SOGGA gives Ge1 Si3 V1 W1 (P4mm) a density of states within about 0.4 eV of the Fermi level of 0.315 states/eV per atom.